Computed values

tetragonal Al2 As1 Sb1 (space group P-4m2), O_Sb center, an ordered alloy, with the pure elements as reservoirs by HSE06 (remark: not checked against measurements) -> formation energy with Fermi level in mid gap -2.12 eV, most stable charge with Fermi level in mid gap -1 e, formation energy with Fermi level at valence band top (charge +1) -2.53 eV, formation energy with Fermi level at valence band top (charge -1) -1.45 eV
step Ru(acac)3* → Ru(CH3C(O)CHC(CH2)O)(acac)2* + H* on the (10-15) face of ruthenium precovered by 5.9 O atoms per nm², 1.69 nm² cell, acac: acetylacetonate by harmonic transition-state theory on optB88-vdW//rev-vdW-DF2 (remark: the same calculation in rev-vdW-DF2 missed its lab check on clean surfaces' barriers; the layer rearranges into a higher form than its reference, and a lower one may exist; the search may have missed a lower arrangement of the layer; may be too fast, as any rise to the separated fragments isn't counted) -> log10 of the forward rate constant in s⁻¹ (200 °C) 6.6, log10 of the forward rate constant in s⁻¹ (300 °C) 7.5, log10 of the forward rate constant in s⁻¹ (400 °C) 8.2, log10 of the reaction probability per collision from the gas (300 °C, if the layer doesn't block it) 0.0
amorphous In-Ga-Zn oxide (In:Ga:Zn = 1:2:1), Ga atom (bonded to 5 O at 1.86 to 2.04 Å), defect-free, quenched sample 8 by r2SCAN (remark: such values missed their lab check; a learned potential made the glass) -> quadrupole coupling C_Q of ⁷¹Ga 9.2 MHz, field-gradient asymmetry η 0.69
bare TiN(100), Ti atom (bonded to 4 Br, and to N of the surface) of intact adsorbed TiBr4, coverage 0.86 per nm² by PBEsol ΔSCF on r2SCAN+rVV10 geometries (remark: its lab check passed, but had no case like this; its calibration, in a metal, may not carry over; less sure for a transition metal in a compound) -> core-level Ti 2p3/2 binding energy (from the Fermi level, calibrated to one measured line) 454.72 eV
MoHCp2Cl adsorbed on Mo(110) by rev-vdW-DF2 (remark: an adsorbate's ring lies on the surface, and has nearly left its metal; some starts fell apart, so it may be short-lived) -> Mo-Cl bond length within the adsorbate 2.46 Å, Mo-H bond length within the adsorbate 1.86 Å
HfZrO4 (HZO) (space group Pc), Y_Hf–C_O, polar orthorhombic phase, Hf and Zr in alternate (001) planes, charge 0, spin 1/2, on the O site with 2 Hf and 2 Zr at a mean 2.19 Å, about C1 symmetry, nucleus: O with 1 C at 1.43 Å, 2 Zr at 2.17 to 2.22 Å and 2 Hf at 2.58 to 2.73 Å, 1.43 Å from the atom with the most spin by HSE06 (remark: this charge is never the stable one) -> net p spin on the atom (in its PAW sphere) 0.076 electrons
clean Cu(111), band of the skeletal bend at CH bonded to two C and Cu (2 modes per cell) at the reacting site after the step RuCp2 → Ru(C5H5)* + C5H5*, 0.9 nm² cell by r2SCAN+rVV10 (remark: not checked against measurements; the product may have lower forms) -> infrared intensity (per cell, field normal to the surface) 0.0 km/mol
post-reactive complex for HfI4 + SiH2Cl2 → Hf(SiHCl2)I3 + HI (silylation, gas phase), singlet by PBE0-D3(BJ)//ωB97X-D3(BJ) (remark: not checked against measurements) -> enthalpy at 298 K relative to the separated reactants 141.6 kJ/mol
the gas-phase oxidative addition Cu(acac) + HCl → CuH(acac)Cl, acac: acetylacetonate by ωB97M-V on a saddle from the learned potential OrbMol-v2 (remark: not checked against measurements; DFT didn't confirm this saddle) -> transition-state electronic energy relative to the separated reactants (triplet path) 197.0 kJ/mol
product complex of the gas-phase ligand exchange MnCp2 + AlCl3 → MnCpCl + AlCpCl2, sextet by ωB97X-V -> Al-C distance (bond that the reaction forms) 2.22 Å, Al-C Mayer bond order (bond that the reaction forms) 2.23
hydroxylated α-Al2O3 (0001) facet with bridge-bonded OH at a surface concentration of 15.3/nm², O atom (in C4H10AlO; bonded to C and Al; accepting an H bond from O) of the adsorbed product of the step O-H* + AlMe2(OiPr) → O-AlMe(OiPr)* + CH4, coverage 0.73 per nm² by HSE06 ΔSCF on r2SCAN+rVV10 geometries (remark: not checked against measurements; the product may have lower forms) -> core-level O 1s binding-energy shift (relative to O bonded to C and Al in gaseous AlMe2(OiPr)) -2.19 eV
gaseous SiMe3, name: trimethylsilyl radical by G0W0@ωB97X-D3(BJ)//ωB97X-D3(BJ) (remark: not checked against measurements) -> binding energy of occupied level 1 (counted from the highest, with levels of like energy grouped) 7.6 eV, binding energy of occupied level 2 (counted from the highest, with levels of like energy grouped) 11.1 eV, binding energy of occupied level 3 (counted from the highest, with levels of like energy grouped) 13.8 eV, binding energy of occupied level 4 (counted from the highest, with levels of like energy grouped) 14.0 eV, binding energy of occupied level 5 (counted from the highest, with levels of like energy grouped) 14.5 eV, binding energy of occupied level 6 (counted from the highest, with levels of like energy grouped) 15.2 eV